Computed values

Task: estimate the r²SCAN ΔSCF on r²SCAN+rVV10 geometries result for a surface Ru atom (bonded to H, 6 Al and 4 Ru, and to C of the adsorbate; 0.2 Å above the adsorbate-free surface's top heavy atom; one of 2 alike) beside reacted CoCp2 (split into C10H8Co (on Ru) and 2 × H (on Ru)) on pristine RuAl (110) facet (coverage 1.00 per nm²) (remark: its lab check passed, but had no case like this; other products may be lower).
Answer: Ru 3d5/2 chemical shift referenced to the substrate's own Ru 3d5/2 line 0.45 eV, Ru 3d5/2 BE shift from the substrate line (initial-state part only) 0.47 eV and final-state term of ΔEB(Ru 3d5/2) relative to the substrate peak -0.02 eV